{"formula": "diffusion of the interstitial N along the Σ3 (111)[1-10] symmetric tilt grain boundary in CsCl-type IrAl", "xc": "DFT-r2SCAN", "remark": "not checked against measurements", "migration barrier in the easiest direction minus the bulk's, plus the segregation energy [eV]": -2.04}
{"formula": "diffusion of the Ti self-interstitial along the (101) twin boundary in C54 TiSi2", "case": "in the a<b<c setting", "xc": "DFT-r2SCAN", "remark": "not checked against measurements; a path might leave an antisite behind; may depend on the cell's width", "migration barrier in the easiest direction minus the bulk's, plus the segregation energy [eV]": 0.14}
{"formula": "diffusion of the Si vacancy along the coincidence interface of tetragonal MoSi2(110) with TiN(001)", "case": "6:12 coincidence cell, rotation angle 1.7°, TiN strained by 2.7% and -3.8%", "xc": "DFT-r2SCAN", "remark": "this method missed its lab check; an idealized interface", "migration barrier in the easiest direction minus the bulk's, plus the segregation energy [eV]": -1.39}
{"formula": "diffusion of the Si vacancy along the coincidence interface of tetragonal MoSi2(110) with N-terminated wurtzite AlN(000-1)", "case": "4:9 coincidence cell, rotation angle 0.1°, AlN strained by -2.8% and -3.1%", "xc": "DFT-PBEsol", "remark": "the same calculation in r2SCAN missed its lab check; an idealized interface", "migration barrier in the easiest direction minus the bulk's, plus the segregation energy [eV]": -0.46}